Computed values

trigonal WCrS2Se2 [P3m1], N_S center (next to 3 Cr), 1 in 8
functional: DFT-LDA
remark: doubtful
total magnetic moment per cell: 0.120 Bohr magnetons
maximum spin magnetic moment on a single atom: 0.048 Bohr magnetons

orthorhombic HfTi3(100) slab [Imm2], 9.0 Å film
functional: RPBE
DOS near EF (about ±0.2 eV): 1.062 states/eV per atom